rhombohedral ordered Sn0.5Ge0.5Te (R3m, no. 160), temperature: 300, bands: hse06, carriers: electrons, doping: 19
functional: AMSET without the carriers' screening of phonons (r2SCAN's bands fitted to HSE06's, with spin-orbit coupling)
ratio of POP to total scattering rate for electrons in the pristine crystal at T = 300 K: 83 %
electron POP scattering rate at 300 K (undoped crystal): 18.7 per ps
electrical conductivity at an electron concentration of 10¹⁹ cm⁻³ and 300 K (AMSET): 657 S/cm
n-type Seebeck coefficient S (10¹⁹ cm⁻³, 300 K, AMSET): -208 uV/K